DFT results

Within MACE-MPA-0 (machine-learned potential), CaAu2AgZn2 (P-3m1) is found to have a shear modulus (Hill average) of 23.09 GPa, a Young's modulus (Hill average) of 61.02 GPa, an elastic constant C11 of 116.9 GPa, an elastic constant C12 of 64.71 GPa, an elastic constant C13 of 38.04 GPa and an elastic constant C33 of 54.54 GPa.

VMo (Fd-3m) was studied in PET-OMAD-S (machine-learned potential), where its shear modulus (Hill average) equals 56.87 GPa, its Young's modulus (Hill average) equals 156.8 GPa, its elastic constant C11 equals 335.4 GPa, its elastic constant C12 equals 155.5 GPa, its elastic constant C44 equals 41.47 GPa and its Poisson's ratio (Hill average) equals 0.379.

Ba3SiO (Imma) was studied in PBEsol (remark: doubtful), where its shear modulus (Hill average) equals 10.44 GPa, its Young's modulus (Hill average) equals 28.94 GPa, its Poisson's ratio (Hill average) equals 0.386, its longitudinal speed of sound in a polycrystal equals 3.312 km/s, its transverse speed of sound in a polycrystal equals 1.426 km/s and its elastic Debye temperature equals 155.2 K.

LuScAu2O6 (P2/m) was studied in PBEsol, where its shear modulus (Hill average) equals 46.49 GPa, its Young's modulus (Hill average) equals 126.3 GPa, its Poisson's ratio (Hill average) equals 0.358, its longitudinal speed of sound in a polycrystal equals 4.877 km/s and its transverse speed of sound in a polycrystal equals 2.291 km/s.

Within PBEsol, BeHg2STe2 (P6_3mc) is found to have a shear modulus (Hill average) of 15.59 GPa, a Young's modulus (Hill average) of 42.39 GPa, an elastic constant C11 of 66.41 GPa, an elastic constant C12 of 36.54 GPa, an elastic constant C13 of 36.18 GPa and an elastic constant C33 of 113.3 GPa.

Pd2AgSn2 (P3m1) was studied in PET-OMat-S (machine-learned potential), where its shear modulus (Hill average) equals 25.76 GPa, its Young's modulus (Hill average) equals 70.95 GPa, its elastic constant C11 equals 134.9 GPa, its elastic constant C12 equals 86.34 GPa, its elastic constant C13 equals 70.26 GPa and its elastic constant C33 equals 143.5 GPa.

Within PET-OMat-S (machine-learned potential), LaCd2SnGe (I4mm) is found to have a shear modulus (Hill average) of 14.41 GPa, a Young's modulus (Hill average) of 39.85 GPa, an elastic constant C11 of 90.63 GPa, an elastic constant C12 of 40.32 GPa, an elastic constant C13 of 42.66 GPa and an elastic constant C33 of 79.70 GPa.

CdPb4Te5 (I4/mmm) was studied in PET-OMat-S (machine-learned potential), where its shear modulus (Hill average) equals 17.54 GPa, its Young's modulus (Hill average) equals 45.74 GPa, its elastic constant C11 equals 60.12 GPa, its elastic constant C12 equals 37.28 GPa, its elastic constant C13 equals 16.47 GPa and its elastic constant C33 equals 88.89 GPa.

AgCu6Ge (P-6m2) was studied in MACE-MPA-0 (machine-learned potential), where its shear modulus (Hill average) equals 35.04 GPa, its Young's modulus (Hill average) equals 95.82 GPa, its elastic constant C11 equals 171.4 GPa, its elastic constant C12 equals 105.8 GPa, its elastic constant C13 equals 84.86 GPa and its elastic constant C33 equals 189.4 GPa.

Within SevenNet-0 (machine-learned potential), Ta6AgSn (Pm-3) (remark: doubtful: the cell is unstable against strain in DFT) is found to have a shear modulus (Hill average) of 51.64 GPa, a Young's modulus (Hill average) of 142.8 GPa, an elastic constant C11 of 266.3 GPa, an elastic constant C12 of 172.2 GPa, an elastic constant C44 of 54.97 GPa and a Poisson's ratio (Hill average) of 0.383.

K2NaRbAg2Bi2 (Pm) was studied in PET-OMat-S (machine-learned potential), where its shear modulus (Hill average) equals 6.40 GPa, its Young's modulus (Hill average) equals 16.78 GPa, its highest zone-centre vibration of the computed cell equals 155.9 cm⁻¹, its energy of mixing from K3RbAg2Bi2 and Na3RbAg2Bi2 in the Pm structure equals 4.274 meV/atom, its Poisson's ratio (Hill average) equals 0.311 and its longitudinal speed of sound in a polycrystal equals 2.230 km/s.

MgCdHg2Se4 (Cm) was studied in MACE-MPA-0 (machine-learned potential), where its shear modulus (Hill average) equals 13.84 GPa, its Young's modulus (Hill average) equals 37.21 GPa, its Poisson's ratio (Hill average) equals 0.344, its longitudinal speed of sound in a polycrystal equals 3.131 km/s, its transverse speed of sound in a polycrystal equals 1.528 km/s and its elastic Debye temperature equals 164.7 K.

Cu2ScInW4O16 (C2) was studied in SevenNet-0+D3(BJ) (machine-learned potential), where its shear modulus (Hill average) equals 39.16 GPa, its Young's modulus (Hill average) equals 106.5 GPa, its highest zone-centre vibration of the computed cell equals 801.7 cm⁻¹, its energy of mixing from CuInW2O8 and CuScW2O8 in the C2/c structure equals 0.697 meV/atom, its Poisson's ratio (Hill average) equals 0.359 and its longitudinal speed of sound in a polycrystal equals 4.879 km/s.

Cs2NaRhI4Br2 (C2/m) was studied in MACE-MPA-0+D3(BJ) (machine-learned potential), where its shear modulus (Hill average) equals 5.45 GPa, its Young's modulus (Hill average) equals 13.75 GPa, its Poisson's ratio (Hill average) equals 0.262, its longitudinal speed of sound in a polycrystal equals 1.908 km/s, its transverse speed of sound in a polycrystal equals 1.083 km/s and its elastic Debye temperature equals 106.8 K.

Within PET-OMAD-S (machine-learned potential), K2TiNbO6 (Fm-3m) is found to have a shear modulus (Hill average) of 96.11 GPa, a Young's modulus (Hill average) of 241.3 GPa, an elastic constant C11 of 344.0 GPa, an elastic constant C12 of 74.73 GPa, an elastic constant C44 of 76.50 GPa and a Poisson's ratio (Hill average) of 0.256.

Ni4GaAl3 (P4/mmm) was studied in PET-OMat-S (machine-learned potential), where its shear modulus (Hill average) equals 65.43 GPa, its Young's modulus (Hill average) equals 172.2 GPa, its elastic constant C11 equals 195.8 GPa, its elastic constant C12 equals 136.5 GPa, its elastic constant C13 equals 135.8 GPa and its elastic constant C33 equals 196.4 GPa.

Within MACE-MPA-0 (machine-learned potential), V4Mo3 (R-3m) is found to have a shear modulus (Hill average) of 65.59 GPa, a Young's modulus (Hill average) of 181.3 GPa, an elastic constant C11 of 329.8 GPa, an elastic constant C12 of 197.7 GPa, an elastic constant C13 of 229.5 GPa and an elastic constant C33 of 336.4 GPa.

Within MACE-MPA-0 (machine-learned potential), ZnSiPAs (Cc) is found to have a shear modulus (Hill average) of 36.82 GPa, a Young's modulus (Hill average) of 96.12 GPa, a Poisson's ratio (Hill average) of 0.305, a longitudinal speed of sound in a polycrystal of 5.746 km/s, a transverse speed of sound in a polycrystal of 3.043 km/s and an elastic Debye temperature of 368.1 K.

Within PET-MAD-S 1.6 (machine-learned potential), LiScRhSb (F-43m) is found to have a shear modulus (Hill average) of 44.27 GPa, a Young's modulus (Hill average) of 116.3 GPa, an elastic constant C11 of 134.3 GPa, an elastic constant C12 of 88.72 GPa, an elastic constant C44 of 68.89 GPa and a Poisson's ratio (Hill average) of 0.314.

Within MACE-MPA-0 (machine-learned potential), BaPdGa (P4/nmm) is found to have a shear modulus (Hill average) of 13.28 GPa, a Young's modulus (Hill average) of 31.88 GPa, an elastic constant C11 of 59.35 GPa, an elastic constant C12 of 9.19 GPa, an elastic constant C13 of 9.60 GPa and an elastic constant C33 of 15.36 GPa.

CsK3AuCl3 (Pm-3m) was studied in PBEsol, where its shear modulus (Hill average) equals 7.58 GPa, its Young's modulus (Hill average) equals 19.55 GPa, its elastic constant C11 equals 36.45 GPa, its elastic constant C12 equals 5.05 GPa, its elastic constant C44 equals 4.43 GPa and its highest zone-centre vibration of the computed cell equals 156.2 cm⁻¹.

Within PET-MAD-S 1.6 (machine-learned potential), Ag2MgHgF6 (R-3) is found to have a shear modulus (Hill average) of 11.88 GPa, a Young's modulus (Hill average) of 33.74 GPa, a Poisson's ratio (Hill average) of 0.419, a longitudinal speed of sound in a polycrystal of 3.580 km/s, a transverse speed of sound in a polycrystal of 1.333 km/s and an elastic Debye temperature of 187.9 K.

Within SevenNet-l3i5 (machine-learned potential), CuSiAsSe (R3m) is found to have a shear modulus (Hill average) of 20.90 GPa, a Young's modulus (Hill average) of 55.81 GPa, an elastic constant C11 of 86.96 GPa, an elastic constant C12 of 46.82 GPa, an elastic constant C13 of 35.67 GPa and an elastic constant C33 of 97.86 GPa.

InBiTe2 (R-3m) was studied in PBEsol, where its shear modulus (Hill average) equals 23.57 GPa, its Young's modulus (Hill average) equals 58.58 GPa, its elastic constant C11 equals 71.93 GPa, its elastic constant C12 equals 17.97 GPa, its elastic constant C13 equals 28.85 GPa and its elastic constant C33 equals 48.78 GPa.

Within Stillinger-Weber (force field), Cd2Zn2S3Te (R3m) is found to have a shear modulus (Hill average) of 32.99 GPa, a Young's modulus (Hill average) of 87.57 GPa, an elastic constant C11 of 146.3 GPa, an elastic constant C12 of 66.27 GPa, an elastic constant C13 of 55.36 GPa and an elastic constant C33 of 119.7 GPa.

NbW2Mo3 (Amm2) was studied in PET-OMAD-S (machine-learned potential), where its shear modulus (Hill average) equals 92.90 GPa, its Young's modulus (Hill average) equals 248.3 GPa, its Poisson's ratio (Hill average) equals 0.336, its longitudinal speed of sound in a polycrystal equals 5.357 km/s, its transverse speed of sound in a polycrystal equals 2.661 km/s and its elastic Debye temperature equals 354.4 K.

La3ZnIn2 (P4/mmm) was studied in PET-MAD-S 1.6 (machine-learned potential), where its shear modulus (Hill average) equals 13.43 GPa, its Young's modulus (Hill average) equals 36.37 GPa, its elastic constant C11 equals 50.02 GPa, its elastic constant C12 equals 30.81 GPa, its elastic constant C13 equals 45.14 GPa and its elastic constant C33 equals 59.84 GPa.

ZrVP (I4/mmm) was studied in SevenNet-l3i5 (machine-learned potential), where its shear modulus (Hill average) equals 72.48 GPa, its Young's modulus (Hill average) equals 191.8 GPa, its elastic constant C11 equals 247.8 GPa, its elastic constant C12 equals 145.2 GPa, its elastic constant C13 equals 136.6 GPa and its elastic constant C33 equals 302.2 GPa.

Within PET-OMat-S (machine-learned potential), ScCuMnGe2 (I-4m2) is found to have a shear modulus (Hill average) of 35.96 GPa, a Young's modulus (Hill average) of 96.63 GPa, an elastic constant C11 of 126.7 GPa, an elastic constant C12 of 87.08 GPa, an elastic constant C13 of 81.59 GPa and an elastic constant C33 of 184.0 GPa.

Cs2NaInBr4 (P2/m) was studied in SevenNet-l3i5 (machine-learned potential), where its shear modulus (Hill average) equals 6.02 GPa, its Young's modulus (Hill average) equals 15.60 GPa, its Poisson's ratio (Hill average) equals 0.296, its longitudinal speed of sound in a polycrystal equals 2.397 km/s, its transverse speed of sound in a polycrystal equals 1.289 km/s and its elastic Debye temperature equals 123.8 K.

K2BiIO6 (Fm-3m) was studied in PBEsol, where its shear modulus (Hill average) equals 60.46 GPa, its Young's modulus (Hill average) equals 154.3 GPa, its elastic constant C11 equals 244.5 GPa, its elastic constant C12 equals 49.76 GPa, its elastic constant C44 equals 43.50 GPa and its Poisson's ratio (Hill average) equals 0.276.

Within PET-MAD-S 1.6 (machine-learned potential), Sr4Ir4AlGaSi2 (I4mm) is found to have a shear modulus (Hill average) of 43.91 GPa, a Young's modulus (Hill average) of 103.7 GPa, a highest zone-centre vibration of the computed cell of 377.5 cm⁻¹, an energy of mixing from Sr2Ir2GaSi and Sr2Ir2AlSi in the P4mm structure of -0.977 meV/atom, a Poisson's ratio (Hill average) of 0.181 and a longitudinal speed of sound in a polycrystal of 3.886 km/s.